First-principles data

crystal; space group; theory; result
C16H20MnN2O18; P-1, no. 2; r²SCAN+U+rVV10; "electrons per atom (filled shells, N 2p) 1.8; band centre from the valence band top (filled shells, N 2p) -9.19 eV; electrons per atom (filled shells, H 1s) 0.4; band centre from the valence band top (filled shells, H 1s) -7.76 eV; electrons per atom (filled shells, Mn 3d) 5.2; band centre from the valence band top (filled shells, Mn 3d) -2.14 eV"
Bi2InGaO6; P2_1/c, no. 14; r²SCAN; "electrons per atom (filled shells, In 5p) 0.8; band centre from the valence band top (filled shells, In 5p) -4.11 eV; electrons per atom (filled shells, Ga 4s) 0.5; band centre from the valence band top (filled shells, Ga 4s) -6.18 eV; electrons per atom (filled shells, Ga 4p) 0.7; band centre from the valence band top (filled shells, Ga 4p) -4.17 eV"
Sc6TeSe3; P2_1/m, no. 11; r²SCAN; "electrons per atom (filled shells, Se 4p) 4.7; band centre from the Fermi level (filled shells, Se 4p) -5.11 eV"
Rb2CaZnAs2; Ibam; r²SCAN+rVV10; "electrons per atom (filled shells, Rb 4p) 6.0; band centre from the valence band top (filled shells, Rb 4p) -11.96 eV; electrons per atom (filled shells, Zn 3d) 10; band centre from the valence band top (filled shells, Zn 3d) -6.43 eV; electrons per atom (filled shells, As 4s) 1.8; band centre from the valence band top (filled shells, As 4s) -9.55 eV"